Computed values

With HSE12s, we obtain for K4IBrCl2F4 (Amm2) (remark: doubtful: it includes the strain energy of another functional's geometry) an E_mix (ref. K2BrClF2 and K2IClF2, both I4mm) of -3.039 meV/atom.